r2SCAN+rVV10 run on LuNbO₃ (#38) finished: enthalpy of formation = -3.35 eV atom⁻¹